First-principles data

When Cu4 In1 Sc1 (#216) (+2.4% [001] uniaxial strain) is calculated with DFT-HSE06, the volume is 15 Å³ per atom.